We ran r2SCAN on CaAg9Au17 [Imm2] and found that its V/N is 18 A^3/atom. We ran r2SCAN on the (211) surface of Ni2Pt3 [P4/m] and found that its ΔE_F* (r2SCAN) is -0.20 eV.